{"compound": "alpha-quartz SiO2", "space_group": "P3221", "system": "P on Si's site next to a vacancy of Si, net spin 0 μB at charge -1 and 1 μB at charge -2", "method": "hybrid DFT (HSE06)", "remark": "a lower electronic state was found; one charge is never the lowest (negative U); such values missed their lab check", "Franck–Condon relaxation energy in charge state -1 after a vertical transition from charge state -2 [eV]": 3.43}
{"compound": "amorphous InGaZnO_x (In/Ga/Zn molar ratio 1/3/6)", "system": "Zn atom (neighbours O at 1.91, 1.96, 1.98 and 1.99 Å; nearest metal Zn at 2.71 Å; 2.54 Å from the defect) at interstitial H (charge +1; as a hydroxyl; nearest metals Zn at 2.5 Å, Zn at 2.5 Å, Zn at 2.6 Å, Ga at 3.1 Å and In at 3.6 Å)", "method": "r²SCAN ΔSCF", "remark": "not checked against measurements; a learned potential made the glass; includes a lasting rearrangement of the glass; without the cell's charged background, about 0.2 eV higher per unit of positive charge", "XPS chemical shift ΔE_b of the Zn 2p level relative to its mean in the defect-free film [eV]": 0.45}
{"compound": "Au", "space_group": "Fm-3m", "system": "Sb dissolved", "method": "RPBE on r²SCAN geometries", "remark": "the same calculation in r2SCAN missed its lab check on differences between solutes", "activation energy for vacancy-mediated diffusion at equilibrium, referenced to the most stable site [eV]": 0.64}
{"compound": "oxygen interstitial close to the amorphous ZrO2/amorphous SiO2 interface", "system": "0.6 Å from interface 1 in a-ZrO2, bonded to 2 O for q = +2 and to 2 Si + 1 Zr for q = -2", "method": "TASK", "remark": "one site in one model; one charge is only metastable; the defect moves or rebonds away from this site; its depth differs with its charge; the same calculation in HSE06 missed its lab check", "Fermi level above the amorphous ZrO2 VBM at which charge states +2 and +1 have equal formation energy [eV]": -0.75}
{"compound": "fluorinated monoclinic ZrO2(-111) surface at a F coverage of 18.0 nm⁻²", "system": "reaction Zr(PEt3)2* + 4 F* → Zr vacancy + ZrF4(PEt3)2(g) at a top Zr atom (originally bonded to 6 F; already out on the surface, 6.4 Å from its lattice site), reconstructed surface, 1.33 nm² cell", "method": "r²SCAN+rVV10", "remark": "not checked against measurements; crowded by its periodic images; the surface has many rebuilt forms, and lower ones may exist; the surface is metastable, as it has a lower form", "desorption energy of the volatile etch product [eV]": 4.24}
{"compound": "Cl–Si(100)(2×1) with one Si–Cl bond per dimer atom", "system": "O atom (in C4H12O4Ti; bonded to C and Ti; O-C 1.40 Å, O-Ti 1.77 Å) of reacted Ti(OMe)4 (turned into C4H12ClO4Ti (with Cl from the slab, on Si)), at a coverage of 0.85/nm²", "method": "r²SCAN ΔSCF on r²SCAN+rVV10 geometries", "remark": "its lab check passed, but had no case like this; other products may be lower", "binding energy E_b of the oxygen 1s level with respect to the vacuum level of the surface without adsorbates (calibrated to one measured line) [eV]": 537.06}
{"compound": "zincblende ZnS", "system": "point defect P_S, total magnetic moment 0 μB for q = +3 and 1 μB for q = +2", "method": "hybrid DFT (HSE06)", "remark": "it has rearranged away from the named sites; one charge is never the lowest (negative U); such energies were too low in their lab check", "vertical emission energy for radiative electron capture at charge state +3 [eV]": 1.01, "vertical photoionization energy for hole emission from charge state +3 [eV]": 2.36}
{"compound": "AlN(0001) with 0.75 ML NH2 and 0.25 ML NH3 on the top-layer Al atoms", "system": "band of the Al-N stretch of NH3 bonded to Al (mixed with the motion of the slab's own bonds; wag of NH2 bonded to Al; 5 modes per cell), 1.0 nm² surface cell", "method": "r²SCAN+rVV10", "remark": "the slab has an unscreened polarization field", "bond length averaged over the stretching bonds [Å]": 1.931, "Cartesian interatomic force constant along the bond [eV/Å²]": 8.5, "relative contribution of the named vibration to the band [%]": 47}